{"compound": "Hf₃Pt₅", "space_group": "P4/mmm, no. 123", "method": "DFT (r2SCAN)", "second-order elastic constant C11 [GPa]": 264, "second-order elastic constant C12 [GPa]": 195, "second-order elastic constant C13 [GPa]": 142, "second-order elastic constant C33 [GPa]": 349, "second-order elastic constant C44 [GPa]": 66.8, "second-order elastic constant C66 [GPa]": 123}
{"compound": "TiNiRhCu", "space_group": "Pmmm, no. 47", "method": "DFT (r2SCAN)", "second-order elastic constant C44 [GPa]": 124, "second-order elastic constant C55 [GPa]": 131, "second-order elastic constant C66 [GPa]": 122}
{"compound": "AuSc₃O₆", "space_group": "P1̄, no. 2", "method": "DFT (r2SCAN)", "second-order elastic constant C45 [GPa]": 2.5, "second-order elastic constant C46 [GPa]": 5.8, "second-order elastic constant C56 [GPa]": -3.5}
{"compound": "BaAg₂SnSe₃S", "space_group": "P1, no. 1", "method": "r²SCAN+rVV10", "second-order elastic constant C45 [GPa]": 0.7, "second-order elastic constant C46 [GPa]": -3.2, "second-order elastic constant C56 [GPa]": 3.2}
{"compound": "V(SO4)F", "space_group": "P-1", "method": "r²SCAN+U", "second-order elastic constant C45 [GPa]": 16.1, "second-order elastic constant C46 [GPa]": 9.8, "second-order elastic constant C56 [GPa]": 5.8}
{"compound": "WRhB", "space_group": "Cmcm, no. 63", "method": "DFT (r2SCAN)", "second-order elastic constant C11 [GPa]": 386, "second-order elastic constant C12 [GPa]": 260, "second-order elastic constant C13 [GPa]": 300, "second-order elastic constant C22 [GPa]": 481, "second-order elastic constant C23 [GPa]": 176, "second-order elastic constant C33 [GPa]": 488}
{"compound": "TiNbSe₄", "space_group": "P2/m, no. 10", "method": "r²SCAN+rVV10", "second-order elastic constant C46 [GPa]": -0.3}
{"compound": "La₃PdO₆", "space_group": "R3̄, no. 148", "method": "DFT (r2SCAN)", "second-order elastic constant C15 [GPa]": 4.7}
{"compound": "ScAg₃Au", "space_group": "Cm, no. 8", "method": "DFT (r2SCAN)", "second-order elastic constant C46 [GPa]": -2.8}
{"compound": "GdMo₁₆O₄₄", "space_group": "P1, no. 1", "method": "r²SCAN+U", "second-order elastic constant C11 [GPa]": 71.4, "second-order elastic constant C12 [GPa]": 0.2, "second-order elastic constant C13 [GPa]": 23.0, "second-order elastic constant C22 [GPa]": 67.5, "second-order elastic constant C23 [GPa]": 24.2, "second-order elastic constant C33 [GPa]": 114}
{"compound": "TaW₂Si₆", "space_group": "C222, no. 21", "method": "DFT (r2SCAN)", "second-order elastic constant C11 [GPa]": 424, "second-order elastic constant C12 [GPa]": 80.0, "second-order elastic constant C13 [GPa]": 126, "second-order elastic constant C22 [GPa]": 450, "second-order elastic constant C23 [GPa]": 116, "second-order elastic constant C33 [GPa]": 493}
{"compound": "C₉H₁₅NO₇S", "space_group": "P1, no. 1", "method": "r²SCAN+rVV10", "second-order elastic constant C45 [GPa]": 0.5, "second-order elastic constant C46 [GPa]": 0.6, "second-order elastic constant C56 [GPa]": 0.7}
{"compound": "Sr₂Pd₅Zn₅", "space_group": "Pmmm, no. 47", "method": "DFT (r2SCAN)", "second-order elastic constant C44 [GPa]": 35.2, "second-order elastic constant C55 [GPa]": 40.8, "second-order elastic constant C66 [GPa]": 41.3}
{"compound": "Na₂US₃", "space_group": "C2/m, no. 12", "method": "DFT (r2SCAN)", "second-order elastic constant C44 [GPa]": 23.1, "second-order elastic constant C55 [GPa]": 23.0, "second-order elastic constant C66 [GPa]": 28.2, "second-order elastic constant C15 [GPa]": -1.6, "second-order elastic constant C25 [GPa]": 3.7, "second-order elastic constant C35 [GPa]": 1.1}
{"compound": "La₆CTe₅", "space_group": "C2/m, no. 12", "method": "r²SCAN+rVV10", "second-order elastic constant C11 [GPa]": 100, "second-order elastic constant C12 [GPa]": 35.4, "second-order elastic constant C13 [GPa]": 48.6, "second-order elastic constant C22 [GPa]": 99.3, "second-order elastic constant C23 [GPa]": 46.8, "second-order elastic constant C33 [GPa]": 83.5}
{"compound": "ScMg8Au6", "space_group": "R-3", "method": "DFT (r2SCAN)", "second-order elastic constant C15 [GPa]": 1.6}
{"compound": "Zn₃In₂O₆", "space_group": "P1, no. 1", "method": "DFT (r2SCAN)", "second-order elastic constant C24 [GPa]": 0.4, "second-order elastic constant C25 [GPa]": -4.3, "second-order elastic constant C26 [GPa]": 0.4, "second-order elastic constant C34 [GPa]": 1.0, "second-order elastic constant C35 [GPa]": -2.2, "second-order elastic constant C36 [GPa]": -1.2}
{"compound": "PdTi2Se4", "space_group": "C2/m", "method": "DFT (r2SCAN)", "second-order elastic constant C44 [GPa]": 45.6, "second-order elastic constant C55 [GPa]": 37.1, "second-order elastic constant C66 [GPa]": 19.2, "second-order elastic constant C15 [GPa]": 1.2, "second-order elastic constant C25 [GPa]": 5.6, "second-order elastic constant C35 [GPa]": -6.0}
{"compound": "BaV₄O₉", "space_group": "P2/c, no. 13", "method": "r²SCAN+U", "second-order elastic constant C11 [GPa]": 106, "second-order elastic constant C12 [GPa]": 59.2, "second-order elastic constant C13 [GPa]": 62.4, "second-order elastic constant C22 [GPa]": 242, "second-order elastic constant C23 [GPa]": 64.3, "second-order elastic constant C33 [GPa]": 186}
{"compound": "ScPt₂", "space_group": "C2/m, no. 12", "method": "DFT (r2SCAN)", "second-order elastic constant C44 [GPa]": 96.1, "second-order elastic constant C55 [GPa]": 73.0, "second-order elastic constant C66 [GPa]": 89.8, "second-order elastic constant C15 [GPa]": 17.1, "second-order elastic constant C25 [GPa]": -5.1, "second-order elastic constant C35 [GPa]": -31.7}
{"compound": "Ba₃In₃Al", "space_group": "C2/m, no. 12", "method": "DFT (r2SCAN)", "second-order elastic constant C11 [GPa]": 39.8, "second-order elastic constant C12 [GPa]": 21.2, "second-order elastic constant C13 [GPa]": 13.9, "second-order elastic constant C22 [GPa]": 39.4, "second-order elastic constant C23 [GPa]": 17.1, "second-order elastic constant C33 [GPa]": 59.4}
{"compound": "Mg₃Cu₄Al₇", "space_group": "C2/m, no. 12", "method": "DFT (r2SCAN)", "second-order elastic constant C11 [GPa]": 142, "second-order elastic constant C12 [GPa]": 56.4, "second-order elastic constant C13 [GPa]": 62.3, "second-order elastic constant C22 [GPa]": 156, "second-order elastic constant C23 [GPa]": 64.9, "second-order elastic constant C33 [GPa]": 136}
{"compound": "ScHfZnIn", "space_group": "P4mm, no. 99", "method": "DFT (r2SCAN)", "second-order elastic constant C11 [GPa]": 136, "second-order elastic constant C12 [GPa]": 63.5, "second-order elastic constant C13 [GPa]": 83.9, "second-order elastic constant C33 [GPa]": 110, "second-order elastic constant C44 [GPa]": 66.6, "second-order elastic constant C66 [GPa]": 68.7}
{"compound": "Ca₂CoZnN", "space_group": "P4/mmm, no. 123", "method": "DFT (r2SCAN)", "second-order elastic constant C11 [GPa]": 134, "second-order elastic constant C12 [GPa]": 12.3, "second-order elastic constant C13 [GPa]": 28.7, "second-order elastic constant C33 [GPa]": 254, "second-order elastic constant C44 [GPa]": 41.0, "second-order elastic constant C66 [GPa]": 16.0}
{"compound": "BaMgCo₂F₈", "space_group": "P1̄, no. 2", "method": "r²SCAN+U", "second-order elastic constant C24 [GPa]": 12.8, "second-order elastic constant C25 [GPa]": 0.2, "second-order elastic constant C26 [GPa]": 18.9, "second-order elastic constant C34 [GPa]": 13.8, "second-order elastic constant C35 [GPa]": -4.1, "second-order elastic constant C36 [GPa]": 6.5}
{"compound": "C₄H₆CdO₂S₄", "space_group": "C2/c, no. 15", "method": "r²SCAN+rVV10", "second-order elastic constant C11 [GPa]": 40.7, "second-order elastic constant C12 [GPa]": 15.6, "second-order elastic constant C13 [GPa]": 9.5, "second-order elastic constant C22 [GPa]": 29.7, "second-order elastic constant C23 [GPa]": 7.2, "second-order elastic constant C33 [GPa]": 27.6}
{"compound": "Ba2Cu3MgF14", "space_group": "P-1", "method": "DFT (r2SCAN)", "second-order elastic constant C11 [GPa]": 125, "second-order elastic constant C12 [GPa]": 56.1, "second-order elastic constant C13 [GPa]": 51.0, "second-order elastic constant C22 [GPa]": 94.4, "second-order elastic constant C23 [GPa]": 37.7, "second-order elastic constant C33 [GPa]": 134}
{"compound": "AsSO₅", "space_group": "P1̄, no. 2", "method": "DFT (r2SCAN)", "second-order elastic constant C11 [GPa]": 100, "second-order elastic constant C12 [GPa]": 32.3, "second-order elastic constant C13 [GPa]": 30.1, "second-order elastic constant C22 [GPa]": 84.8, "second-order elastic constant C23 [GPa]": 51.1, "second-order elastic constant C33 [GPa]": 179}
{"compound": "ScAg₂Si₂", "space_group": "I4/mmm, no. 139", "method": "DFT (r2SCAN)", "second-order elastic constant C11 [GPa]": 147, "second-order elastic constant C12 [GPa]": 88.9, "second-order elastic constant C13 [GPa]": 83.3, "second-order elastic constant C33 [GPa]": 185, "second-order elastic constant C44 [GPa]": 49.2, "second-order elastic constant C66 [GPa]": 49.3}
{"compound": "Y₂Co₂Ag", "space_group": "Cmmm, no. 65", "method": "DFT (r2SCAN)", "second-order elastic constant C44 [GPa]": 18.0, "second-order elastic constant C55 [GPa]": 45.1, "second-order elastic constant C66 [GPa]": 18.1}
{"compound": "Ca₃Au₄In₇", "space_group": "C2/m, no. 12", "method": "DFT (r2SCAN)", "second-order elastic constant C46 [GPa]": 2.4}
{"compound": "Sr₇Ir₄O₁₅", "space_group": "P2₁, no. 4", "method": "DFT (r2SCAN)", "second-order elastic constant C46 [GPa]": -2.4}